First-principles data

tetragonal BeZnO₂ (space group P4₁2₁2)
functional: hybrid DFT (HSE06)
theoretical band gap: 4.60 eV

triclinic RhAl₇O₁₂ (space group P1̄)
functional: hybrid DFT (HSE06)
theoretical band gap: 4.59 eV

cubic Pd₁₅Te₄ (space group P2₁3), non-spin-polarized
functional: DFT (r2SCAN)
theoretical band gap: 0.00 eV

triclinic Nb₄Ta₄Mn₄MgO₂₄ (space group P1)
functional: hybrid DFT (HSE06)
theoretical band gap: 1.64 eV